Computed values

Compound	System	Method	Vacuum work function [eV]
ordered HfS0.5Se1.5	Se-site Sb (site 1 of 3) in a sheet, substituted fraction x = 1/18	LDA	5.84